Simulation summary

Formula  System  Theory  Mean Bader charge of Ga [e]  Mean Bader charge of Hf [e]  Mean Bader charge of Zr [e]  Mean Bader charge of O [e]
Hf0.5Zr0.5O2:Ga (Pca2₁, 12.5% cation-site substitution, 3.12% of O sites vacant for charge balance)  +2% biaxial strain relative to the polar phase's (001) plane, lowest-energy orientation for this phase, one Hf14Zr14Ga4O62 SQS cell  r2SCAN+rVV10  2.00  2.72  2.68  -1.35